First-principles data

Q: What does r2SCAN+U give for MnGeO3 (space group C2/c)?
A: The magnetization M is 0.00 Bohr magnetons per atom.

Task: estimate the HSE06 result for cubic LaOF (space group F-43m).
Answer: magnetization M 0.00 Bohr magnetons per atom

Task: estimate the HSE06+D3 result for In7AlSb8 (space group F-43m).
Answer: magnetization M 0.00 Bohr magnetons per atom

Task: estimate the LDA result for HfZr2C3 (space group P-3m1).
Answer: magnetization M 0.00 Bohr magnetons per atom

Task: estimate the HSEsol result for Lu8CoGe3O20 (space group P1).
Answer: magnetization M 0.00 Bohr magnetons per atom

Q: What does r2SCANh give for Bi17In6AlO36 (space group P1)?
A: The magnetization M is 0.00 Bohr magnetons per atom.

Q: What does r²SCAN give for SnSi31O64 (space group C2)?
A: The magnetization M is 0.00 Bohr magnetons per atom.

Task: estimate the r²SCAN result for Sn2Te3 (space group Pnma).
Answer: magnetization M 0.00 Bohr magnetons per atom